Calculated properties

FeAgO$_4$ [I$\bar{4}$], +1.6% equibiaxial strain in (100) / r²SCAN (remark: doubtful) / shortest bond length from Fe to its first coordination sphere 1.640 Å / longest Fe bond length in the first coordination shell 1.641 Å
Hf$_5$Fe [C2/m] / r²SCAN / shortest bond length from Fe to its first coordination sphere 2.553 Å / longest Fe bond length in the first coordination shell 2.553 Å
Fe$_9$Ge [C2/m] / PBEsol / shortest bond length from Fe to its first coordination sphere 2.406 Å / longest Fe bond length in the first coordination shell 2.904 Å
Hf$_2$FeCo$_6$ [C2/m] / PBEsol / shortest bond length from Fe to its first coordination sphere 2.318 Å / longest Fe bond length in the first coordination shell 2.451 Å
NaAgBaFeV$_2$O$_8$ [P3m1], +1% equibiaxial strain in (0001) / HSE06 (remark: doubtful: a missing or small moment may come from starting with too little spin, or none) / shortest bond length from Fe to its first coordination sphere 2.001 Å / longest Fe bond length in the first coordination shell 2.005 Å
NbFe$_2$Co$_8$ [C2/m] / PBEsol / shortest bond length from Fe to its first coordination sphere 2.423 Å / longest Fe bond length in the first coordination shell 2.542 Å